Crystal  System  Functional  Remark  Result
pristine Cu(111)  reaction HfCp(NMe2)3 → C11H22HfN3* + H* (by C-H scission; HfCp(NMe2)3 = (cyclopentadienyl)tris(dimethylamido)hafnium) at a full inhibitor layer of benzotriazole (bound by benzotriazole → C6H4N3* + ½ H2; 4.7 per nm²), less one molecule per cell,, surface cell area 1.48 nm², p = 10 Pa  transition-state theory on rev-vdW-DF2//r2SCAN+rVV10  not checked against measurements; a product has no bond to the surface, and might desorb; the inhibitors move aside, over an unknown barrier; with estimated vibrations  log10 of the reverse rate constant in s⁻¹ at 250 °C -3.9
bare CoSi2(111), ending in a Si-Co-Si trilayer  surface Si atom (bonded to 3 Co and 3 Si, and to O and C of the adsorbate; 0.2 Å below the adsorbate-free surface's top heavy atom) beside reacted Co2(CO)8 (split into 2 × C4CoO4 (on Co and Si)), coverage 0.91 per nm²  PBEsol ΔSCF on r2SCAN+rVV10 geometries  its lab check passed, but had no case like this; other products may be lower  Si 2p3/2 BE (vs. EF, one-point calibration to experiment) 100.23 eV; silicon 2p3/2 core-electron binding energy shift (ΔCEBE) from the same level in the substrate 0.65 eV
wz-ZnO with a cation-site Mg concentration of 4.17%  0 GPa, Zn46Mg2O48 quasirandom supercell, single configuration  PBEsol  not checked against measurements  square of the thickness-mode electromechanical coupling factor kt 7.4 %
the gas-phase reaction Si(tBu)F3 → SiF3 + tBu  -  CCSD(T)//PBE0-D3(BJ)  -  BDE at 298 K 387.1 kJ/mol